crystal	system	theory	remark	standard Gibbs energy change at 25 °C [kJ/mol]
aqueous conversion of [Cu(NH2OH)3]⁺ (trigonal planar, singlet, ligand bound by 3 amine N, protonated at O on N ×3) to [Cu(NH2OH)3]⁺ (T-shaped, singlet, ligand bound by 1 O on N and 2 amine N, protonated at O on N ×2 and amine N)	ligand, in any protonation state: hydroxylamine	PBE0-D3(BJ)/SMD//B3LYP-D4 with no outer waters	not checked against measurements	0.2
aqueous conversion of [Ce(H2PO4)2(H2O)6]⁺ (square antiprismatic, doublet, ligand bound by 2 phosphoryl O, protonated at phosphoryl O ×4) to [Ce(H2PO4)2(H2O)5]⁺ (capped trigonal prismatic, doublet, ligand bound by 2 phosphoryl O, protonated at phosphoryl O ×4)	balanced by liquid water; ligand, in any protonation state: phosphate	r2SCAN-D4/SMD//B3LYP-D4 with no outer waters	not checked against measurements; Ce's f orbital was held fixed, which can move it by several kJ/mol	10.6
aqueous conversion of [Zr(C8H4O4)(OH)2(H2O)3] (capped octahedral, singlet, ligand bound by 2 carboxyl O) to [Zr(C8H4O4)(OH)2(H2O)2] (octahedral, singlet, ligand bound by 2 carboxyl O)	balanced by liquid water; ligand, in any protonation state: phthalate	r2SCAN-D4/SMD//B3LYP-D4 with no outer waters	not checked against measurements	-1.2